Simulation summary

reduced-density amorphous InGaZnO4 (ρ = 5.24 g cm⁻³), Zn atom (neighbours O at 1.97, 2.03, 2.05 and 2.10 Å; H at 1.76 Å; nearest metal Ga at 3.12 Å; 1.76 Å from the defect) at interstitial H (charge 0; as H on metal; nearest metals Zn at 1.7 Å, Zn at 1.8 Å, In at 3.0 Å, Zn at 3.1 Å and Ga at 3.5 Å); r²SCAN (remark: a learned potential made the glass; the structure isn't a minimum in HSE06; the isotropic part lacks core polarization; this form is never the stable one in HSE06); ⁶⁷Zn isotropic hf coupling -58.4 MHz; ⁶⁷Zn hyperfine tensor eigenvalue closest to zero -43.4 MHz; principal ⁶⁷Zn hyperfine coupling constant of intermediate magnitude -56.7 MHz; largest-magnitude principal value of the ⁶⁷Zn hyperfine tensor -75.2 MHz
amorphous indium zinc oxide with an atomic In:Zn ratio of 5:1, Zn atom (neighbours O at 1.97, 2.02, 2.07 and 2.08 Å; H at 1.70 Å; nearest metal Zn at 2.76 Å; 1.7 Å from the defect) at an O vacancy holding two H (charge +1; as two H on metals; the missing O was bonded to 3 In; nearest metals In at 2.1 Å, In at 2.1 Å, In at 2.2 Å, Zn at 3.3 Å and Zn at 3.4 Å); LAK on r2SCAN geometries (remark: a learned potential made the glass; the structure isn't a minimum in HSE06; the isotropic part lacks core polarization; this form is never the stable one in HSE06); ⁶⁷Zn isotropic hf coupling -57.1 MHz; ⁶⁷Zn hyperfine tensor eigenvalue closest to zero -46.3 MHz; principal ⁶⁷Zn hyperfine coupling constant of intermediate magnitude -48.8 MHz; largest-magnitude principal value of the ⁶⁷Zn hyperfine tensor -76.2 MHz